Computed values

According to MACE-MPA-0 (machine-learned potential), AgBRh4Sc2Zn (I4mm) has a B_0 of 147 GPa.

At the GGA-PBEsol level, Ag4Se5Sn2 (R-3m) shows a B_0 of 60 GPa.

At the SevenNet-0 (machine-learned potential) level, La6PtZn5 (Cmmm) shows a B_0 of 56 GPa.

At the r²SCAN level, Al3As2PS3Zn3 (Cm) shows a B_0 of 78 GPa.